Compound; Case; Method; Remark; Bond length C-H [Å]; Bond length C-N [Å]; Height above the adsorbate-free surface's top heavy atom [Å]
α-cristobalite SiO2(101) with 2.4 OSiMe3 and 2.4 OH per nm²; "C atom (in a molecule with no bond to the surface; bonded to 3 H and N; one of 2 alike) of intact adsorbed 1,3-dimethylimidazol-2-ylidene, coverage 0.61 per nm²"; r²SCAN+rVV10; one of several forms of this termination; 1.09; 1.45; -1.2